Simulation summary

FeB (Pnma), (001) surface, 5.9 Å film by DFT-LDA → γ_surf 3.60 J/m²
(001) rock-salt ScN surface (Fm-3m, #225), 4.5 Å thick film by PW91 (remark: doubtful: it includes the strain energy of another functional's geometry) → γ_surf 1.24 J/m²